We ran DFT-r2SCAN on the Ni3Fe5 (1 0 4) surface (P4/mmm) and found that its electron work function is 4.84 eV.
When the Ni4Mg2C (1 1 6) surface (I4_1/amd) (spin polarisation off) is calculated with DFT-r2SCAN, the electron work function is 4.35 eV.
When the Sc2GeTe (10-17) surface (R-3m) is calculated with DFT-r2SCAN, the electron work function is 4.47 eV.
When the SnGaY2 (2 0 -1) surface (P2_1/m) is calculated with DFT-PBEsol, the electron work function is 3.41 eV.
When the HfGe (2 1 0) surface (Pnma) is calculated with DFT-PBEsol, the electron work function is 4.21 eV.
When the Ga4Y2La (1 1 2) surface (Immm) is calculated with DFT-r2SCAN, the electron work function is 3.67 eV.
We ran DFT (LDA) on the GaRh3Mg3 (1 1 0) surface (Cmmm) and found that its electron work function is 3.82 eV.
We ran DFT (LDA) on the (011) surface of ThWSi2 (Pnma) and found that its electron work function is 3.47 eV.
We ran DFT-r2SCAN on the (201) surface of TaNb3C4 (Cmmm) and found that its electron work function is 3.61 eV.
We ran DFT-PBEsol on the (102) surface of Ca3IrZn2 (Pnma) and found that its electron work function is 2.89 eV.
We ran DFT-r2SCAN on the Ga2RuNi (2 1 1) surface (P4/mmm) (spin polarisation off) and found that its electron work function is 4.60 eV.
When the HgY7S5 (1 3 0) surface (Cmcm) is calculated with r2SCAN+rVV10, the electron work function is 2.86 eV.
When the (102) surface of Pr2CuAg (P4/mmm) is calculated with DFT-r2SCAN, the electron work function is 2.92 eV.
We ran DFT-r2SCAN on the V2AlO4 (1 0 1) surface (Fd-3m) and found that its electron work function is 2.77 eV.
When the (001) surface of La4Ni2Ru (I-42d) (no spin) is calculated with r2SCAN+rVV10, the electron work function is 2.56 eV.
When the (310) surface of Zr3P (P42/n) is calculated with DFT-r2SCAN, the electron work function is 3.25 eV.
We ran r2SCAN+rVV10 on the (121) surface of Zr6CuO (P-1) and found that its electron work function is 3.86 eV.
When the beta1-ZnNi (1 0 1) surface (P4/mmm) (spin polarisation off) is calculated with DFT-r2SCAN, the electron work function is 4.85 eV.
When the (112) surface of BaMg4Si3 (P4/mmm) is calculated with DFT-PBEsol, the electron work function is 3.70 eV.
When the (310) surface of ScNb2Si2 (P4/mbm) is calculated with DFT-r2SCAN, the electron work function is 3.89 eV.
When the Pd3Ge (1 0 1) surface (I4/mcm) is calculated with RPBE, the electron work function is 4.65 eV.
We ran r2SCAN+rVV10 on the (100) surface of PaZr2 (Cmcm) and found that its electron work function is 3.40 eV.
When the Al5V4 (1 0 0) surface (C2/m) is calculated with DFT-r2SCAN, the electron work function is 3.73 eV.
When the Ga4Ni3Li (2 1 1) surface (Im-3m) (spin polarisation off) is calculated with DFT-r2SCAN, the electron work function is 3.96 eV.
We ran DFT-r2SCAN on the In2Te (01-11) surface (P-3m1) and found that its electron work function is 3.72 eV.
When the Al2FeVHf2 (1 1 0) surface (Cmcm) is calculated with DFT-r2SCAN, the electron work function is 3.89 eV.
When the Nb2C (2 1 2) surface (Pnma) is calculated with DFT-r2SCAN, the electron work function is 3.64 eV.
We ran DFT-r2SCAN on the SnHf3N2 (10-12) surface (P6_3/mmc) and found that its electron work function is 3.57 eV.
When the InHf2 (1 1 2) surface (I4/mcm) is calculated with r2SCAN+rVV10, the electron work function is 4.03 eV.
We ran r2SCAN+rVV10 on the Bi4ZnPr2 (1 1 3) surface (P-4m2) and found that its electron work function is 4.17 eV.
When the Rh4Ce3 (21-31) surface (R-3) is calculated with DFT-r2SCAN, the electron work function is 2.60 eV.
We ran DFT-r2SCAN on the Zn3Ta (3 1 1) surface (Pm-3m) and found that its electron work function is 4.14 eV.